Calculated properties

Compound, Symmetry, Theory, Calculated bandgap [eV]
triclinic Mg31Pd2Zr15O64, No. 1, DFT-r2SCAN, 1.4